{"compound": "bare rutile TiO₂(110)", "system": "reaction AlMe3 → AlMe2* + Me* (dissociative adsorption), 1.15 nm² surface cell", "method": "ωB97M-V//r2SCAN+rVV10", "remark": "r2SCAN+rVV10 missed its lab check on barriers; a barrierless path may exist; sensitive to the slab's thickness", "activation barrier from the adsorbed state [eV]": 0.17, "relative energy of the transition state (zero = separated reactants) [eV]": -1.48}
{"compound": "O_i near the a-HfO₂/a-In₂O₃ interface", "system": "5.0 Å from interface 2 in a-In₂O₃, coordinated by 2 In and 1 O in the +2 charge state and by 3 In in the -2 charge state", "method": "HSE06", "remark": "one site in one model; the glass itself may hold the carrier; includes a wider rearrangement of the stack; the defect moves or rebonds away from this site; not converged with the cell's size; its depth differs with its charge; this method missed its lab check; includes rebonding", "configuration-coordinate difference ΔQ between the +2 and 0 charge states [amu^½ Å]": 40.7}
{"compound": "amorphous phase of In-Ga-Zn-O with 1:4:1 cation stoichiometry", "system": "O atom (bonded to 1 In and 2 Ga; 2.72 Å from the defect) at an O vacancy holding one H (charge -1; as H on metal; the missing O was bonded to 1 In and 2 Ga; nearest metals Ga at 1.8 Å, Ga at 2.0 Å, In at 2.5 Å, Zn at 3.3 Å and Ga at 3.4 Å)", "method": "HSE06 on r2SCAN geometries", "remark": "such values missed their lab check; a learned potential made the glass; it may ionize in a larger cell; metals trap two of the electrons, and in HSE06 such forms are almost never as stable as charge +1", "¹⁷O QCC (C_Q) [MHz]": 5.37}
{"compound": "Al(CH₃)ClF + HF → AlClF₂ + CH₄ (gas-phase protonolysis)", "method": "PW6B95-D3(BJ)//ωB97X-D3(BJ)", "remark": "the same calculation in ωB97M-V missed its lab check on activation energies", "enthalpy of the singlet transition state relative to the separated reactants at 298 K [kJ/mol]": -20.3}
{"compound": "(110)-oriented ZnF₂ surface", "system": "ligand transfer F* + B(CH3)3 → CH3* + BF(CH3)2, which hands CH3 to a top Zn atom (originally bonded to 5 F), 1.65 nm² surface cell", "method": "r2SCAN+rVV10", "remark": "this method missed its lab check on barriers", "intrinsic activation energy (relative to the adsorbed reactant) [eV]": 1.06, "apparent activation barrier relative to the separated reactants [eV]": 0.19, "reverse activation barrier relative to the adsorbed products [eV]": 0.41, "overall energy barrier, desorption included (largest energy rise from any state to any later state) [eV]": 1.50}
{"compound": "a single H adatom on bare RuAl(110)", "method": "transition-state theory on RPBE with rev-vdW-DF2's prefactor", "remark": "the same calculation in r2SCAN+rVV10 missed its lab check on barriers", "hopping rate per path in the second easiest direction at 25 °C [s⁻¹]": 150, "hopping rate per path in the second easiest direction at 100 °C [s⁻¹]": 24000, "hopping rate per path in the second easiest direction at 250 °C [s⁻¹]": 7.9e+06, "hopping rate per path in the second easiest direction at 400 °C [s⁻¹]": 2e+08}
{"compound": "diamond cubic elemental silicon", "system": "W substitutional, neutral defect with 2 unpaired electrons", "method": "r2SCAN + T-matrix", "remark": "not checked against measurements; leaves out scattering by the defect's spin or reorientation", "lowest resonant phonon-scattering frequency, sharp or broad, from the scattering phase shifts [THz]": 2.2}
{"compound": "hydroxylated α-Al2O3(1-102), with 4.1 terminal OH and 4.1 bridging OH per nm², after replacing 5.8 OH per nm² by F", "system": "1.22 nm² cell", "method": "r2SCAN+rVV10", "remark": "a rebuilt layer, which a real surface needn't reach; from a provisional projection; the starting surface has a lower form", "arithmetic mean of the F-Al ICOHP over added F atoms bonded to 2 Al [eV]": -5.01, "ICOBI bond index of the F–Al bonds, averaged over added F with Al coordination number 2": 0.37}
{"compound": "beta-gallium sesquioxide", "system": "substitutional Bi impurity at the Ga site, Ga site with 6 O ligands, mean bond length 2.00 Å, net spin moment 0 μB when the charge is +2 and 1 μB when it is +1", "method": "HISS", "remark": "such barriers missed their lab check, and real ones can be far lower", "ΔEb for e⁻ capture (Marcus), initial charge state +2 [eV]": 0.29}
{"compound": "orthorhombic HfO₂ (hafnium(IV) oxide)", "space_group": "Pca2₁", "system": "O–Zr defect pair (Oᵢ–Zr_Hf), charge +1, spin 1/2, about C1 symmetry, nucleus: O with 2 Hf at 2.06 to 2.10 Å and 1 Zr at 2.18 Å, 3.4 Å from the atom with the most spin", "method": "r2SCAN on HSE06 geometries", "remark": "this charge is never the stable one; the electron may be partly the host's own", "nuclear quadrupole coupling constant of ¹⁷O [MHz]": 1.67, "Voronoi atomic spin population ρ [electrons]": 0.029}
{"compound": "Sb-site-doped InSb (F-43m) with 2.3×10²⁰ S atoms per cm³ (1.56% of that sublattice)", "system": "periodic neutral dopants, pristine r2SCAN+rVV10 cell", "method": "r2SCAN", "remark": "not checked against measurements", "Δ_SOC(EF − EC) for the undoped host with rigid bands at the same electron concentration n [eV]": -0.123}
{"compound": "monoclinic ZrO2", "space_group": "P21/c", "system": "Ga on Zr's site next to N on O's site, charge +3, spin 1/2, on the O site with 3 Zr at a mean 2.09 Å, about C1 symmetry, nucleus: O with 1 Ga at 1.91 Å and 3 Zr at 2.21 to 2.29 Å, 2.72 Å from the atom with the most spin", "method": "r2SCAN on HSE06 geometries", "remark": "in a test radical the isotropic part was over 25% off the all-electron value", "isotropic hyperfine parameter a for ¹⁷O [MHz]": -2.83, "¹⁷O anisotropic hfi parameter (A∥ − a)/2 [MHz]": -2.62}
{"compound": "elementary step Ru(acac)3* → Ru(CH₃C(O)CHC(CH₂)O)(acac)2* + H* on Ru(0001) with 15.7 Si nm⁻² preadsorbed", "system": "1.59 nm² cell, acac: acetylacetonate", "method": "r2SCAN+rVV10//rev-vdW-DF2", "remark": "this method puts whole depositions too far uphill; the search may have missed a lower arrangement of the layer", "energy change of the surface reaction, each species adsorbed on its own [eV]": -3.18}
{"compound": "tetragonal ordered Mg₀.₅Zn₀.₅Se", "space_group": "P4̄m2", "system": "substitutional As impurity at the Zn site, ordered alloy, under the most favorable growth conditions for the defect, Δμ_As = 0 eV and Δμ_Zn = -1.43 eV relative to the elemental phases", "method": "r2SCAN+rVV10 with HSE06 band edges", "remark": "the defect may not keep this charge in a larger cell; an unsure finite-size correction; not checked against measurements", "defect formation energy at the valence band maximum (q = +3) [eV]": 0.06}
{"compound": "bixbyite diindium trioxide", "space_group": "Ia3̄", "system": "Zn–Ti defect pair (Zn_In–Ti_In), charge +1, spin 1/2, on the In site with 6 O at a mean 2.19 Å and the In site with 6 O at a mean 2.19 Å, about C1 symmetry, nucleus: In with 6 O at 2.12 to 2.29 Å, 4.79 Å from the atom with the most spin", "method": "r2SCAN on HSE06 geometries", "remark": "a lower, rearranged state exists", "CQ(¹¹⁵In) [MHz]": -113, "Voronoi atomic spin population ρ [electrons]": 0.001}
{"compound": "clean Ta(110)", "system": "surface Ta atom (bonded to 10 Ta, and to 2 Cl of the adsorbate; 0.2 Å above the adsorbate-free surface's top heavy atom; one of 2 alike) beside the adsorbed product of the step TiCl3* → TiCl2* + Cl* (earlier: TiCl4 dissociates at its bond to Cl), coverage 0.81 × 10¹⁴ cm⁻²", "method": "r2SCAN on r2SCAN+rVV10 geometries", "remark": "may be in another magnetic state; the product may have lower forms", "atoms-in-molecules (AIM) charge on Ta in the ground state [e]": 0.28, "atoms-in-molecules (AIM) charge on Ta with the core vacancy present and its charge counted [e]": -0.41}
{"compound": "rock-salt magnesium monoxide", "system": "substitutional Tc impurity at the Mg site, charge +2, spin 3/2, about Oh symmetry, nucleus: O with 1 Tc at 2.02 Å and 5 Mg at 2.15 to 2.24 Å, 2.02 Å from the atom with the most spin, mean of 6 alike", "method": "DD-PBE0 on HSE06 geometries", "isotropic hyperfine parameter a for ¹⁷O [MHz]": -1.89, "¹⁷O anisotropic hfi parameter (A∥ − a)/2 [MHz]": 3.04, "nuclear quadrupole coupling constant of ¹⁷O [MHz]": -3.05, "Voronoi atomic spin population ρ [electrons]": 0.092}
{"compound": "Rh(hfac)(CO)₂* → Rh(hfac)(CO)* + CO* on Rh(111) with 23.5 B atoms nm⁻² preadsorbed", "system": "1.57 nm² cell, hfac: hexafluoroacetylacetonate", "method": "rev-vdW-DF2", "remark": "this method missed its lab check on clean surfaces' barriers; the layer has a lower arrangement that the search missed; the barrier may be too high, as the path starts above the reactants' lowest state; the surface itself rearranges; the search may have missed a lower arrangement of the layer", "transition-state level on the energy profile, with the gas-phase reactant as zero [eV]": -2.87, "coverage-induced shift of the transition-state energy from its clean-surface value, both relative to the gas phase [eV]": 0.11}
{"compound": "hydroxylated (0001) slab of hexagonal La₂O₃ (OH coverage: 10.0 nm⁻²)", "system": "Cl atom (in Cl3Ti; bonded to Ti, and to La of the surface; accepting 2 H bonds from O; one of 2 alike) of the adsorbed product of the step O-H* + TiCl4 → O-TiCl3* + HCl, coverage 0.83 × 10¹⁴ cm⁻²", "method": "r2SCAN on r2SCAN+rVV10 geometries", "remark": "one of several forms of this termination; the surface is metastable, as it has a lower form; the product may have lower forms; a little less sure, as it converged slowly", "atoms-in-molecules (AIM) charge on Cl with the core vacancy present and its charge counted [e]": 0.02, "increase in the adsorbate's Bader electron population with the core hole (an overestimate of the charge transfer)": 0.24}
{"compound": "diamond-cubic germanium", "system": "As-vacancy complex (V_Ge–As_Ge), at the measured lattice, charge 0, spin 1/2, about Cs symmetry, nucleus: Ge with 4 Ge at 2.45 to 2.46 Å, 4.18 Å from the atom with the most spin", "method": "PBEsol on HSE06 geometries", "remark": "probably depends on the cell's size; sensitive to the k-mesh", "Voronoi atomic spin population ρ [electrons]": 0.027}
{"compound": "amorphous Al3O3N", "system": "reaction Al-N + HCl → Al-Cl + H-N of one molecule with one Al-N bond, at one 1.87 Å bond picked for a low transition state, with the attacked Al bonded to 2 O and 2 N, and the leaving N to 4 Al at angles of 82°, 110° and 156° to the bond", "method": "PBE0-D3(BJ) on r2SCAN+rVV10 geometries", "remark": "the same calculation in r2SCAN+rVV10 missed its lab check on reaction energies; a learned potential made the glass; other bonds change too; the search is unsure in glasses with a metal; the molecule falls apart with no barrier", "product-state energy with the free molecule plus empty glass as the zero of energy (negative = more stable) [eV]": 0.06}
{"compound": "bare Si₀.₅Ge₀.₅(100) in the p(2×2) buckled-dimer reconstruction", "system": "C atom (bonded to 3 H and N; one of 2 alike) of intact adsorbed SiMe3(NMe2), coverage 0.82 × 10¹⁴ cm⁻²", "method": "r2SCAN on r2SCAN+rVV10 geometries", "remark": "one random arrangement of the alloy", "atoms-in-molecules (AIM) charge on C in the ground state [e]": 0.22, "atoms-in-molecules (AIM) charge on C with the core vacancy present and its charge counted [e]": -0.84, "increase in the adsorbate's Bader electron population with the core hole (an overestimate of the charge transfer)": 0.21}
{"compound": "normal spinel magnesium aluminium oxide", "system": "substitutional Sr impurity at the Al site", "method": "r2SCAN with HSE06 band edges + a polaron self-interaction correction", "remark": "such peaks were too low in GaN; this method missed its lab check on levels", "emission peak energy for radiative electron capture in charge state 0 [eV]": 4.22}
{"compound": "wurtzite gallium mononitride", "space_group": "P6₃mc", "system": "Mg–Li defect pair (Mg_Ga–Li_Ga), total magnetization (μB): 2 for q = +1, 1 for q = 0", "method": "r2SCAN", "remark": "the same atoms are lower as another defect; the spin is unsure", "configuration-coordinate difference ΔQ between the q = +1 and q = 0 equilibrium geometries [amu^½ Å]": 2.00, "max. atomic displacement, +1/0 [Å]": 0.11}